Task: estimate the DFT-LDA result for RuPtNi2Ge4 (Pm).
Answer: a 5.592 Å, b-axis lattice constant 3.252 Å, c 6.119 Å, density 10.51 g/cm³, mean NN distance 2.370 Å and β (conventional cell) 90.08 degrees